Task: estimate the PET-OMat-S (machine-learned potential) result for tellurium incorporated on the selenium sublattice in ordered SnS1.5Se0.5 (Imm2) (substituted fraction x = 1/4).
Answer: ΔE_sub 0.53 eV

Task: estimate the rev-vdW-DF2 result for the Ti2CN(110) surface (P4/mmm) (12.9 Å thick) (remark: doubtful: it includes the strain energy of another functional's geometry).
Answer: surface energy σ 1.78 J/m^2

Task: estimate the DFT (PBE) result for the PbAl2HfO6(11-20) surface (P-3m1) (7.0 Å thick).
Answer: surface energy σ 0.41 J/m^2

Q: What does DFT-LDA give for a sheet of MoSeTe (R3m) (2 layers)?
A: The energy of cleavage is 0.29 J/m^2.

Task: estimate the HSE06@PBE result for BiSb3Se4Te2 (Pm).
Answer: calculated minimum direct band gap 0.858 eV

Q: What does DFT (PBE) give for ordered W0.5Mo0.5SeTe (P-6m2) (remark: doubtful: it includes the strain energy of another functional's geometry)?
A: The formation energy from the elements is -0.35 eV/atom.

Q: What does DFT (PBEsol) give for the ordered Sn0.25Si0.75(010) surface (Fmm2) (14.4 Å film with H-terminated surfaces)?
A: The EA is 3.95 eV.

Q: What does DFT (PBE) give for TaNbW6Si6Ge2 (Fmm2)?
A: The DOS within ~0.4 eV of EF is 0.594 states/eV per atom and the formation energy referenced to the Pmm2 phases of TaW3Si3Ge and NbW3Si3Ge is 0.022 meV/atom.

Task: estimate the r2SCAN meta-GGA result for AlAs (I-4m2).
Answer: calculated energy gap 1.82 eV
Experimentally, AlAs (F-43m) has a band gap of 2.15 eV (300 K).

Q: What does vdW-DF-cx give for the MoSi2-type Au2Al(001) surface (13.1 Å thick)?
A: The DOS within ~0.2 eV of EF is 0.274 states/eV per atom.

Q: What does PET-OMat-S (machine-learned potential) give for ordered RuGe0.5Si0.5 (P21)?
A: The arithmetic mean of the Voigt and Reuss shear moduli is 78.10 GPa, the Young's modulus (Voigt–Reuss–Hill average) is 204.5 GPa, the polycrystalline Poisson's ratio ν (Hill average) is 0.309, the vL (polycrystal) is 5.602 km/s, the aggregate shear-wave velocity VS is 2.944 km/s and the θD from the mean sound velocity is 407.1 K.

Q: What does GW (G₀W₀@PBEsol) give for YGa2AlN4 (P2/m)?
A: The calculated energy gap is 1.69 eV.